{"formula": "CdAl4P4Se", "sg": "I-4", "xc": "r²SCAN", "ρ [g/cc]": 3.21, "energy relative to the most stable decomposition products [meV per atom]": 68, "atomisation energy per atom [eV/atom]": 3.83}